Relaxed structures from a DFT study of Cp adsorbed on Si-terminated NiSi2(111) precovered with 7.8 O per nm²

They can include metastable forms and reference structures, such as a clean host or a free molecule. Learned potentials proposed many of the starting structures, and made any amorphous part.

A slab (C5H5Ni36O9Si72), relaxed in rev-vdW-DF2 with the first 54 atoms held:
127
Lattice="11.5344 0 0 -5.7672 9.9891 0 0 0 27.5" pbc="T T F"
Si 0 2.22 6
Si 3.845 2.22 6
Si 7.69 2.22 6
Si -1.922 5.55 6
Si 1.922 5.55 6
Si 5.767 5.55 6
Si -3.845 8.879 6
Si 0 8.879 6
Si 3.845 8.879 6
Ni 1.922 1.11 6.785
Ni 5.767 1.11 6.785
Ni 9.612 1.11 6.785
Ni 0 4.44 6.785
Ni 3.845 4.44 6.785
Ni 7.69 4.44 6.785
Ni -1.922 7.769 6.785
Ni 1.922 7.769 6.785
Ni 5.767 7.769 6.785
Si 0 0 7.57
Si 3.845 0 7.57
Si 7.69 0 7.57
Si -1.922 3.33 7.57
Si 1.922 3.33 7.57
Si 5.767 3.33 7.57
Si -3.845 6.659 7.57
Si 0 6.659 7.57
Si 3.845 6.659 7.57
Si 1.922 1.11 9.139
Si 5.767 1.11 9.139
Si 9.612 1.11 9.139
Si 0 4.44 9.139
Si 3.845 4.44 9.139
Si 7.69 4.44 9.139
Si -1.922 7.769 9.139
Si 1.922 7.769 9.139
Si 5.767 7.769 9.139
Ni 0 0 9.924
Ni 3.845 0 9.924
Ni 7.69 0 9.924
Ni -1.922 3.33 9.924
Ni 1.922 3.33 9.924
Ni 5.767 3.33 9.924
Ni -3.845 6.659 9.924
Ni 0 6.659 9.924
Ni 3.845 6.659 9.924
Si 0 2.22 10.709
Si 3.845 2.22 10.709
Si 7.69 2.22 10.709
Si -1.922 5.55 10.709
Si 1.922 5.55 10.709
Si 5.767 5.55 10.709
Si -3.845 8.879 10.709
Si 0 8.879 10.709
Si 3.845 8.879 10.709
Si 1.925 3.303 12.301
Si 5.774 3.32 12.274
Si -1.88 3.361 12.29
Si -3.785 6.642 12.278
Si 0.025 6.644 12.296
Si 3.851 6.654 12.264
Si -1.922 9.94 12.295
Si -5.76 9.982 12.28
Si 1.939 9.979 12.28
Ni 7.741 2.213 12.999
Ni 5.787 5.574 12.987
Ni 3.863 8.874 13.013
Ni -0.021 2.213 13.074
Ni 3.864 2.167 13.052
Ni 1.943 5.516 13.057
Ni -3.867 8.815 13.064
Ni 0.019 8.861 13.06
Ni -1.847 5.564 13.193
Si 7.684 4.444 13.726
Si 1.895 1.066 13.834
Si 5.807 1.095 13.755
Si 3.896 4.419 13.804
Si 1.955 7.755 13.817
Si -1.89 7.816 13.939
Si 9.631 1.079 13.956
Si 0.051 4.396 14.021
Si 5.725 7.747 13.95
Si 7.809 2.344 15.334
Si 3.727 2.271 15.433
Si 1.972 5.51 15.44
Si 5.777 5.59 15.414
Si -3.906 8.81 15.427
Si 3.765 8.881 15.408
Si 0.05 2.189 15.5
Si 0.113 8.974 15.523
Si -1.766 5.666 15.614
Ni 7.796 4.62 15.92
Ni 5.921 1.202 15.966
Ni 1.955 1.027 16.083
Ni 3.856 4.533 16.052
Ni 1.932 7.698 16.059
Ni 9.685 1.073 16.256
Ni 5.691 7.806 16.253
Ni -1.92 7.928 16.272
Ni 0.099 4.421 16.353
O 4.885 2.84 16.748
Si 3.937 0.107 16.811
Si -1.925 3.399 16.834
Si 7.64 6.703 16.927
Si 0.077 6.721 16.974
Si 3.817 6.669 17.092
Si 5.769 9.914 17.126
O 8.456 0.542 17.879
O 1.218 0.597 17.937
Si 7.587 1.874 17.923
O 1.206 4.288 18.078
Si 2.787 4.524 18.123
O 8.606 3.188 18.173
O 4.164 0.806 18.329
Si 4.736 2.342 18.362
C -1.933 7.836 18.382
O 3.307 6.062 18.596
C -3.159 6.985 18.727
C -0.689 7.003 18.738
O 6.285 2.264 18.898
H -1.954 8.799 18.898
O 3.717 3.425 19.011
H -3.94 7.52 19.291
H 0.062 7.538 19.343
C -2.595 5.785 19.39
C -1.244 5.779 19.377
H -0.607 4.984 19.766
H 8.319 4.995 19.809

A slab (C5H5Ni36O9Si72), relaxed in rev-vdW-DF2 with the first 54 atoms held:
127
Lattice="11.5344 0 0 -5.7672 9.9891 0 0 0 27.5" pbc="T T F"
Si 0 2.22 6
Si 3.845 2.22 6
Si 7.69 2.22 6
Si -1.922 5.55 6
Si 1.922 5.55 6
Si 5.767 5.55 6
Si -3.845 8.879 6
Si 0 8.879 6
Si 3.845 8.879 6
Ni 1.922 1.11 6.785
Ni 5.767 1.11 6.785
Ni 9.612 1.11 6.785
Ni 0 4.44 6.785
Ni 3.845 4.44 6.785
Ni 7.69 4.44 6.785
Ni -1.922 7.769 6.785
Ni 1.922 7.769 6.785
Ni 5.767 7.769 6.785
Si 0 0 7.57
Si 3.845 0 7.57
Si 7.69 0 7.57
Si -1.922 3.33 7.57
Si 1.922 3.33 7.57
Si 5.767 3.33 7.57
Si -3.845 6.659 7.57
Si 0 6.659 7.57
Si 3.845 6.659 7.57
Si 1.922 1.11 9.139
Si 5.767 1.11 9.139
Si 9.612 1.11 9.139
Si 0 4.44 9.139
Si 3.845 4.44 9.139
Si 7.69 4.44 9.139
Si -1.922 7.769 9.139
Si 1.922 7.769 9.139
Si 5.767 7.769 9.139
Ni 0 0 9.924
Ni 3.845 0 9.924
Ni 7.69 0 9.924
Ni -1.922 3.33 9.924
Ni 1.922 3.33 9.924
Ni 5.767 3.33 9.924
Ni -3.845 6.659 9.924
Ni 0 6.659 9.924
Ni 3.845 6.659 9.924
Si 0 2.22 10.709
Si 3.845 2.22 10.709
Si 7.69 2.22 10.709
Si -1.922 5.55 10.709
Si 1.922 5.55 10.709
Si 5.767 5.55 10.709
Si -3.845 8.879 10.709
Si 0 8.879 10.709
Si 3.845 8.879 10.709
Si 0.004 0.002 12.292
Si 7.704 0 12.28
Si 1.885 3.308 12.283
Si 5.755 3.271 12.268
Si -1.893 3.375 12.294
Si 3.84 6.644 12.28
Si -3.765 6.653 12.292
Si 0.033 6.695 12.318
Si -1.908 9.955 12.288
Ni 5.816 5.519 12.939
Ni 3.793 2.158 13.029
Ni 7.724 2.21 12.991
Ni 1.921 5.518 13.04
Ni 3.853 8.87 13.024
Ni -0.045 2.216 13.081
Ni -3.837 8.853 13.073
Ni 0.032 8.938 13.107
Ni -1.834 5.589 13.199
Si 3.895 4.422 13.695
Si 7.702 4.439 13.734
Si 5.754 7.704 13.75
Si 1.86 1.094 13.924
Si 5.757 1.174 13.937
Si 1.919 7.747 13.891
Si 9.594 1.075 13.976
Si -1.846 7.848 13.961
Si 0.057 4.388 14.063
Si 7.71 2.337 15.312
Si 3.643 2.247 15.432
Si 5.778 5.517 15.377
Si 3.835 8.834 15.385
Si -0.047 2.16 15.532
Si 2.016 5.501 15.456
Si -3.819 8.841 15.452
Si -1.742 5.666 15.621
Si 0.172 9.126 15.642
Ni 3.914 4.391 15.91
Ni 7.826 4.588 15.918
Ni 5.836 7.733 15.95
Ni 1.817 0.985 16.203
Ni 5.746 1.558 16.218
Ni 1.967 7.722 16.16
Ni 9.547 1.031 16.268
Ni -1.831 7.984 16.289
Ni 0.087 4.397 16.39
Si -3.81 6.696 16.843
Si 3.913 0.193 16.909
Si 9.534 3.335 16.875
Si 0.109 6.709 16.986
Si 5.326 9.506 17.336
O 0.817 0.368 17.843
O 8.436 0.597 17.883
Si 3.315 7.455 17.888
Si 7.409 1.826 18.006
O 1.355 4.289 18.014
Si 2.954 4.488 17.967
O 8.388 3.209 18.115
Si 4.9 2.108 18.351
C -1.923 7.786 18.386
O 4.553 8.438 18.414
O 3.97 0.729 18.509
O 3.446 5.995 18.618
C -0.705 6.92 18.738
C -3.167 6.968 18.697
O 3.966 3.401 18.758
H -1.926 8.751 18.898
O 6.298 2.004 19.25
H -3.964 7.507 19.233
C -2.649 5.74 19.343
C -1.296 5.693 19.335
H 0.032 7.431 19.382
H -0.685 4.875 19.718
H 8.237 4.965 19.745

A slab (Ni36O9Si72), relaxed in rev-vdW-DF2 with the first 54 atoms held:
117
Lattice="11.5344 0 0 -5.7672 9.9891 0 0 0 27.5" pbc="T T F"
Si 0 2.22 6
Si 3.845 2.22 6
Si 7.69 2.22 6
Si -1.922 5.55 6
Si 1.922 5.55 6
Si 5.767 5.55 6
Si -3.845 8.879 6
Si 0 8.879 6
Si 3.845 8.879 6
Ni 1.922 1.11 6.785
Ni 5.767 1.11 6.785
Ni 9.612 1.11 6.785
Ni 0 4.44 6.785
Ni 3.845 4.44 6.785
Ni 7.69 4.44 6.785
Ni -1.922 7.769 6.785
Ni 1.922 7.769 6.785
Ni 5.767 7.769 6.785
Si 0 0 7.57
Si 3.845 0 7.57
Si 7.69 0 7.57
Si -1.922 3.33 7.57
Si 1.922 3.33 7.57
Si 5.767 3.33 7.57
Si -3.845 6.659 7.57
Si 0 6.659 7.57
Si 3.845 6.659 7.57
Si 1.922 1.11 9.139
Si 5.767 1.11 9.139
Si 9.612 1.11 9.139
Si 0 4.44 9.139
Si 3.845 4.44 9.139
Si 7.69 4.44 9.139
Si -1.922 7.769 9.139
Si 1.922 7.769 9.139
Si 5.767 7.769 9.139
Ni 0 0 9.924
Ni 3.845 0 9.924
Ni 7.69 0 9.924
Ni -1.922 3.33 9.924
Ni 1.922 3.33 9.924
Ni 5.767 3.33 9.924
Ni -3.845 6.659 9.924
Ni 0 6.659 9.924
Ni 3.845 6.659 9.924
Si 0 2.22 10.709
Si 3.845 2.22 10.709
Si 7.69 2.22 10.709
Si -1.922 5.55 10.709
Si 1.922 5.55 10.709
Si 5.767 5.55 10.709
Si -3.845 8.879 10.709
Si 0 8.879 10.709
Si 3.845 8.879 10.709
Si 0.005 0.003 12.295
Si 7.703 -0.001 12.283
Si -1.9 3.348 12.289
Si 1.887 3.309 12.283
Si 5.756 3.271 12.275
Si 3.837 6.649 12.28
Si -3.771 6.652 12.285
Si 0.025 6.689 12.303
Si -1.908 9.975 12.286
Ni 5.815 5.527 12.926
Ni 7.714 2.21 13.024
Ni 1.902 5.526 13.048
Ni -3.83 8.864 13.049
Ni 3.848 8.872 13.042
Ni -0.029 2.218 13.088
Ni 3.789 2.171 13.066
Ni -1.846 5.549 13.146
Ni 0.029 8.93 13.093
Si 3.888 4.438 13.688
Si 7.694 4.453 13.788
Si 5.752 7.713 13.762
Si -1.848 7.809 13.913
Si 1.919 7.752 13.903
Si 1.856 1.084 13.969
Si 9.608 1.079 13.985
Si 5.747 1.156 13.96
Si 0.04 4.386 14.103
Si 5.771 5.515 15.32
Si 7.671 2.322 15.356
Si -3.777 8.805 15.418
Si 3.858 8.841 15.443
Si -0.065 2.18 15.544
Si 3.634 2.184 15.516
Si 1.984 5.49 15.459
Si -1.789 5.592 15.571
Si 0.16 9.064 15.613
Ni 3.907 4.366 15.895
Ni 7.769 4.579 15.99
Ni 5.881 7.696 15.967
Ni 1.98 7.687 16.179
Ni -1.807 7.852 16.196
Ni 1.767 0.924 16.256
Ni 9.515 1.068 16.258
Ni 5.723 1.449 16.256
Ni 0.054 4.439 16.486
Si -3.783 6.739 16.911
Si 3.874 0.023 16.974
Si 9.486 3.346 16.967
Si 0.048 6.759 16.968
Si 5.372 9.213 17.488
O 0.614 0.388 17.873
O 8.469 0.599 17.867
O 1.359 3.998 17.949
Si 3.288 7.28 17.901
Si 2.938 4.274 17.95
Si 7.413 1.793 18.079
O 8.346 3.205 18.212
Si 4.888 1.893 18.417
O 4.432 8.304 18.546
O 3.981 0.495 18.583
O 3.383 5.803 18.593
O 3.942 3.198 18.753
O 6.289 1.849 19.312
